Computed values

## HCl(ads) on Ni2Al3(10-11) with Al termination
RPBE//rev-vdW-DF2 results
remark: the same calculation in rev-vdW-DF2 missed its lab check; some starts fell apart, so it may be short-lived
adsorbate binding energy (negative = attractive): -0.01 eV

## Si3H8 adsorbed on Si-terminated MnP-type RhSi(011) (axes b < a < c) precovered with 4.4 CH2CHCH2 per nm², surface cell area 1.58 nm²
optB88-vdW//rev-vdW-DF2 results
remark: the same calculation in rev-vdW-DF2 missed its lab check on clean surfaces
adsorbate binding energy (negative = attractive): -0.61 eV